We ran r²SCAN on Sr2MgSi2O7 (P21/c) and found that its mean Bader effective charge QB of Sr is 1.66 e, its mean Bader effective charge QB of Mg is 1.75 e, its mean Bader effective charge QB of Si is 3.30 e and its mean Bader effective charge QB of O is -1.67 e. When AcMg2N4Ta (Pmn2_1, no. 31) is calculated with r²SCAN, the mean Bader effective charge QB of Mg is 1.69 e, the mean Bader effective charge QB of Ac is 2.04 e, the mean Bader effective charge QB of Ta is 2.42 e and the mean Bader effective charge QB of N is -1.96 e. We ran r²SCAN+rVV10 on AsBr4Tl (C2/c, no. 15) and found that its mean Bader effective charge QB of Tl is 0.71 e, its mean Bader effective charge QB of As is 1.06 e and its mean Bader effective charge QB of Br is -0.44 e. When MnNb2Ta (P4/mmm, no. 123) is calculated with r²SCAN, the mean Bader effective charge QB of Ta is -0.11 e, the mean Bader effective charge QB of Nb is 0.27 e and the mean Bader effective charge QB of Mn is -0.42 e. When Br2GdS2 (P-1, no. 2) is calculated with r²SCAN+rVV10, the mean Bader effective charge QB of Gd is 1.94 e, the mean Bader effective charge QB of S is -0.30 e and the mean Bader effective charge QB of Br is -0.67 e. When CoGaLa2Sn (P4/mmm, no. 123) is calculated with r²SCAN, the mean Bader effective charge QB of La is 1.27 e, the mean Bader effective charge QB of Co is -0.91 e, the mean Bader effective charge QB of Ga is -0.19 e and the mean Bader effective charge QB of Sn is -1.43 e. When Au4Ga2ScY (R-3m, no. 166) is calculated with r²SCAN, the mean Bader effective charge QB of Y is 1.80 e, the mean Bader effective charge QB of Sc is 1.67 e, the mean Bader effective charge QB of Au is -1.03 e and the mean Bader effective charge QB of Ga is 0.33 e. We ran r²SCAN+rVV10 on CeClCsS2 (P2_1/m, no. 11) and found that its mean Bader effective charge QB of Cs is 0.84 e, its mean Bader effective charge QB of Ce is 2.00 e, its mean Bader effective charge QB of S is -1.06 e and its mean Bader effective charge QB of Cl is -0.72 e. We ran r²SCAN on AsFO4Zr (C2/m, no. 12) and found that its mean Bader effective charge QB of Zr is 2.82 e, its mean Bader effective charge QB of As is 2.92 e, its mean Bader effective charge QB of O is -1.25 e and its mean Bader effective charge QB of F is -0.75 e. When gallium bismuthide (Cmcm, no. 63) is calculated with r²SCAN+rVV10, the mean Bader effective charge QB of Ga is 0.00 e and the mean Bader effective charge QB of Bi is 0.00 e. When Lu3Ir2Hg (P4/mmm) is calculated with r²SCAN, the mean Bader effective charge QB of Lu is 1.62 e, the mean Bader effective charge QB of Ir is -1.84 e and the mean Bader effective charge QB of Hg is -1.17 e. When LaP4Ru4Y (P4/mmm, no. 123) is calculated with r²SCAN, the mean Bader effective charge QB of La is 1.58 e, the mean Bader effective charge QB of Y is 1.76 e, the mean Bader effective charge QB of Ru is -0.27 e and the mean Bader effective charge QB of P is -0.56 e. We ran r²SCAN on CMn3Zn (Pm-3m, no. 221) and found that its mean Bader effective charge QB of Mn is 0.71 e, its mean Bader effective charge QB of Zn is -0.43 e and its mean Bader effective charge QB of C is -1.71 e. When Ba2V2O5 (P4/mmm) is calculated with r²SCAN+U, the mean Bader effective charge QB of Ba is 1.51 e, the mean Bader effective charge QB of V is 1.86 e and the mean Bader effective charge QB of O is -1.35 e. We ran r²SCAN on NiPtGe2 (Pmn21) and found that its mean Bader effective charge QB of Ni is 0.00 e, its mean Bader effective charge QB of Pt is -0.81 e and its mean Bader effective charge QB of Ge is 0.41 e. When P2SrZr (R-3m, no. 166) is calculated with r²SCAN, the mean Bader effective charge QB of Sr is 1.40 e, the mean Bader effective charge QB of Zr is 1.93 e and the mean Bader effective charge QB of P is -1.66 e. When TaW2 (I4/mmm, no. 139) is calculated with r²SCAN, the mean Bader effective charge QB of Ta is 0.73 e and the mean Bader effective charge QB of W is -0.37 e. When Ir2Sc4Si (R-3m, no. 166) is calculated with r²SCAN, the mean Bader effective charge QB of Sc is 1.53 e, the mean Bader effective charge QB of Ir is -2.50 e and the mean Bader effective charge QB of Si is -1.14 e. We ran r²SCAN on Au2IrLa4Rh (P2/m, no. 10) and found that its mean Bader effective charge QB of La is 1.45 e, its mean Bader effective charge QB of Rh is -1.62 e, its mean Bader effective charge QB of Ir is -1.81 e and its mean Bader effective charge QB of Au is -1.19 e. We ran r²SCAN on Pt2Y2Zn (Immm, no. 71) and found that its mean Bader effective charge QB of Y is 1.70 e, its mean Bader effective charge QB of Pt is -1.69 e and its mean Bader effective charge QB of Zn is -0.03 e. We ran r²SCAN+rVV10 on PbInSnBr5 (C2/c) and found that its mean Bader effective charge QB of Pb is 1.20 e, its mean Bader effective charge QB of In is 0.75 e, its mean Bader effective charge QB of Sn is 1.16 e and its mean Bader effective charge QB of Br is -0.62 e. When Mn4P2U (P4_2/mnm, no. 136) is calculated with r²SCAN, the mean Bader effective charge QB of U is 1.41 e, the mean Bader effective charge QB of Mn is 0.38 e and the mean Bader effective charge QB of P is -1.45 e. When Br5K2NORu (Pnma, no. 62) is calculated with r²SCAN+rVV10, the mean Bader effective charge QB of K is 0.87 e, the mean Bader effective charge QB of Ru is 1.15 e, the mean Bader effective charge QB of O is -0.38 e, the mean Bader effective charge QB of N is 0.20 e and the mean Bader effective charge QB of Br is -0.54 e. When AgGaTe2 (R3m) is calculated with r²SCAN+rVV10, the mean Bader effective charge QB of Ag is 0.10 e, the mean Bader effective charge QB of Ga is 0.66 e and the mean Bader effective charge QB of Te is -0.38 e. We ran r²SCAN on As2Pd4SnSr (P4/mmm, no. 123) and found that its mean Bader effective charge QB of Sr is 1.43 e, its mean Bader effective charge QB of Pd is -0.35 e, its mean Bader effective charge QB of Sn is 0.70 e and its mean Bader effective charge QB of As is -0.36 e. When Co3Mg2P (R-3m, no. 166) is calculated with r²SCAN, the mean Bader effective charge QB of Mg is 1.59 e, the mean Bader effective charge QB of Co is -0.71 e and the mean Bader effective charge QB of P is -1.06 e. When Al5IrSc6 (Cmmm, no. 65) is calculated with r²SCAN, the mean Bader effective charge QB of Sc is 1.38 e, the mean Bader effective charge QB of Ir is -2.67 e and the mean Bader effective charge QB of Al is -1.12 e. When Br3La5O10Te2 (C2/m, no. 12) is calculated with r²SCAN, the mean Bader effective charge QB of La is 2.16 e, the mean Bader effective charge QB of Te is 2.32 e, the mean Bader effective charge QB of Br is -0.74 e and the mean Bader effective charge QB of O is -1.32 e. When Br2GdO2Sb (P4mm, no. 99) is calculated with r²SCAN+rVV10, the mean Bader effective charge QB of Gd is 2.10 e, the mean Bader effective charge QB of Sb is 1.89 e, the mean Bader effective charge QB of O is -1.32 e and the mean Bader effective charge QB of Br is -0.67 e. When Fe2Ni6Au (C2/m) is calculated with r²SCAN, the mean Bader effective charge QB of Fe is 0.58 e, the mean Bader effective charge QB of Ni is -0.07 e and the mean Bader effective charge QB of Au is -0.73 e. We ran r²SCAN+rVV10 on CrPSe3S (C2/m) and found that its mean Bader effective charge QB of Cr is 1.30 e, its mean Bader effective charge QB of P is 0.71 e, its mean Bader effective charge QB of Se is -0.44 e and its mean Bader effective charge QB of S is -0.69 e. When Ni3Rh7 (C2/m) is calculated with r²SCAN, the mean Bader effective charge QB of Ni is 0.24 e and the mean Bader effective charge QB of Rh is -0.10 e.